Simulation summary

Compound	Case	Functional	Remark	Quadrupole coupling C_Q of ¹⁷O [MHz]
amorphous InGaZnO4	O atom (bonded to 1 In, 1 Ga and 2 Zn; 3.35 Å from the defect) at an O vacancy (charge +2; the missing O was bonded to 1 In and 2 Ga; nearest metals In at 2.1 Å, Ga at 2.6 Å, Ga at 2.7 Å, Ga at 2.8 Å and Zn at 3.0 Å)	LAK on r²SCAN geometries	such values missed their lab check; a learned potential made the glass; includes a lasting rearrangement of the glass	-2.85